{"compound": "monoclinic NiSeBr", "space_group": "C2/m", "system": "at the lattice parameters of PdSeBr", "method": "rev-vdW-DF2", "calculated bandgap energy [eV]": 0.22}
{"compound": "AgScInAl", "space_group": "Pmmm", "system": "-1.5% uniaxial strain along [010]", "method": "LDA", "calculated bandgap energy [eV]": 0.00}
{"compound": "trigonal CdZn₅Se₄Te₂", "space_group": "P31m", "method": "r2SCANh", "calculated bandgap energy [eV]": 1.94}
{"compound": "cubic RbCl (rubidium chloride)", "space_group": "Fm3̄m", "system": "at the lattice parameters of KCl", "method": "vdW-DF2", "calculated bandgap energy [eV]": 5.14, "expt.": "unstrained RbCl (Fm-3m): band gap 8.3 eV"}